Simulation summary

At the LAK with a full core hole on r²SCAN geometries level, an O atom (neighbours Ga at 1.85 Å (which has 4 O), In at 2.07 Å (5 O), Zn at 2.07 Å (5 O)) in amorphous InGaZnO₄ with a low mass density of 5.24 g cm⁻³ (sample 2, generated by quenching, no defect introduced, smeared by 1 eV, energy axis anchored to the peak position measured for ZnO) (remark: such values missed their lab check; a learned potential made the glass) shows an E_onset (O K-edge, σ = 0.25 Mb) of 531.75 eV, a centre of gravity of the oxygen K-edge X-ray absorption spectrum over 528–548 eV of 538.49 eV and an E_peak of the O K-edge absorption (single peak) of 535.0 eV.